Cm2TeS2 (P-3m1); r2SCAN+rVV10; hole effective mass mh* in the (001) plane: 0.77 m₀; hole effective mass along the c axis: 0.47 m₀
NdTmS3 (P21/m); r2SCAN meta-GGA; hole effective mass at 15 degrees from the direction perpendicular to the bc plane: 0.42 m₀; effective hole mass parallel to b: 1.4 m₀; hole band mass in a direction inclined at 15° to [001]: 1.5 m₀
SrYO(BO3) (Pnma); r2SCAN meta-GGA; hole effective mass along the c axis: 1.8 m₀; effective hole mass parallel to b: 8.4 m₀; hole eff. mass (a direction): 16 m₀
Sb2XeF14 (P-1); r2SCAN+rVV10; effective mass of holes at an angle of 12° to [011]: 27 m₀; effective mass of holes at an angle of 18° to [01−1]: 39 m₀
B2O3 (P212121); r2SCAN meta-GGA; hole effective mass along the c axis: 3.6 m₀; hole eff. mass (a direction): 5.6 m₀; effective hole mass parallel to b: 10 m₀
cesium rhodium sulfide (CsRhS2) (R-3m); r2SCAN meta-GGA; hole effective mass mh* in the (001) plane: 0.98 m₀; hole effective mass along the c axis: 2.5 m₀
C18H12N4O4 (P-1); r2SCAN+rVV10; effective mass of holes at an angle of 11° to [1−11]: 2.9 m₀; hole effective mass mh* at 22° from [100]: 8.6 m₀
potassium barium tantalum oxide (KBaTaO4) (I4mm); r2SCAN meta-GGA; hole effective mass mh* in the (001) plane: 1.8 m₀; hole effective mass along the c axis: 7.3 m₀
lithium manganese indium chloride (LiMnInCl6) (P42nm); r2SCAN+U; hole effective mass along the c axis: 6.3 m₀
ZnMnP2O7 (P-1); r2SCAN+U; effective mass of holes at an angle of 9° to [101]: 22 m₀; effective mass of holes at 9° to the ac-plane normal: 25 m₀
BaSrMnSe3 (Cmcm); r2SCAN+rVV10; hole effective mass along the c axis: 2.5 m₀; effective hole mass parallel to b: 5.6 m₀; hole eff. mass (a direction): 20 m₀
silver manganese indium telluride (AgMn2InTe4) (I-42m); r2SCAN+rVV10; hole effective mass mh* in the (001) plane: 1.7 m₀; hole effective mass along the c axis: 1.5 m₀
C13H8F2N4S (C2/c); r2SCAN+rVV10; hole effective mass along the c axis: 2.6 m₀
alpha-LiPrW2O8; r2SCAN meta-GGA; effective mass of holes at an angle of 3° to [1−10]: 3.4 m₀; effective mass of holes at an angle of 4° to [110]: 6.1 m₀; hole effective mass at 5° from the normal to the ab plane: 15 m₀
sodium manganese fluoride (Na3MnF7) (Cm); r2SCAN+U; hole effective mass at 18 degrees from the direction perpendicular to the bc plane: 12 m₀
C24H34Cl4N2O4Ti (P-1); r2SCAN+rVV10; hole mass mh at 3° off the b-axis: 4.5 m₀; hole effective mass at 18 degrees from the direction perpendicular to the bc plane: 27 m₀
francium platinum hydride (Fr2PtH4) (I4/mmm); r2SCAN+rVV10; hole effective mass mh* in the (001) plane: 4.0 m₀
C6H7N3O (C2/c); r2SCAN+rVV10; effective hole mass parallel to b: 2.7 m₀; hole band mass in a direction inclined at 3° to [001]: 12 m₀
Ba2Si5N8 (Pmn21); r2SCAN meta-GGA; hole eff. mass (a direction): 0.78 m₀; effective hole mass parallel to b: 11 m₀; hole effective mass along the c axis: 12 m₀
Li4Br3F (Pmn21); r2SCAN meta-GGA; hole eff. mass (a direction): 1.7 m₀; hole effective mass along the c axis: 4.4 m₀; effective hole mass parallel to b: 6.3 m₀
nickel protactinium oxide (NiPa2O6) (Pnnm); r2SCAN+U; effective hole mass parallel to b: 6.4 m₀; hole effective mass along the c axis: 10 m₀
FeSbSe (P21/c); r2SCAN meta-GGA; effective hole mass parallel to b: 1.5 m₀; hole effective mass at 7° from the normal to the ab plane: 1.6 m₀; hole effective mass mh* at 7° from [100]: 2.4 m₀
copper technetium fluoride (CuTcF7) (C2/c); r2SCAN meta-GGA; mh* normal to the bc plane: 4.3 m₀; effective hole mass parallel to b: 8.7 m₀; hole effective mass along the c axis: 8.7 m₀
barium hafnium selenide (Ba2Hf3Se8) (C2/m); r2SCAN+rVV10; effective hole mass parallel to b: 0.62 m₀; hole effective mass at 8° from the normal to the ab plane: 1.0 m₀; hole effective mass mh* at 8° from [100]: 6.6 m₀
RbMnTiCl6 (C2/c); r2SCAN+U+rVV10; hole eff. mass (a direction): 2.9 m₀; effective mass of holes along c*: 32 m₀
nickel iron gallium oxide (NiFeGaO4) (Imma); r2SCAN+U; hole effective mass along the c axis: 1.3 m₀; hole eff. mass (a direction): 1.3 m₀; effective hole mass parallel to b: 3.5 m₀
Sr2GeTe4 (P21/m); r2SCAN+rVV10; effective hole mass parallel to b: 0.19 m₀; hole effective mass at 5 degrees from the direction perpendicular to the bc plane: 1.1 m₀; hole band mass in a direction inclined at 5° to [001]: 1.3 m₀
YAgMnCl6 (P-31c); r2SCAN+U+rVV10; hole effective mass mh* in the (001) plane: 2.7 m₀; hole effective mass along the c axis: 2.8 m₀
SnB2S4 (P21/c); r2SCAN meta-GGA; hole effective mass mh* at 11° from [100]: 0.86 m₀; effective hole mass parallel to b: 1.9 m₀; hole effective mass at 11° from the normal to the ab plane: 2.5 m₀
BaSrCu2S2F2 (P4mm); r2SCAN meta-GGA; hole effective mass mh* in the (001) plane: 0.90 m₀
rubidium strontium cerium telluride (Rb2SrCeTe4) (P2/m); r2SCAN+rVV10; effective hole mass parallel to b: 0.67 m₀; hole effective mass at 13 degrees from the direction perpendicular to the bc plane: 1.1 m₀; hole band mass in a direction inclined at 13° to [001]: 3.1 m₀
K3NbO2S2 (Fmm2); r2SCAN+rVV10; effective hole mass parallel to b: 0.93 m₀; hole effective mass along the c axis: 0.95 m₀; hole eff. mass (a direction): 20 m₀